Computed values

[GFN1-xTB (tight binding)] hcp Pd, strained +6.75% in shear between [1-100] and [0001]: lowest ω_opt(Γ) (< 0 if imaginary) = 53.02 1/cm
[PBE] In2AlSb3 [P3m1], on the lattice of Ga2AlSb3 (remark: without LO-TO splitting): ω_max(Γ) = 346 1/cm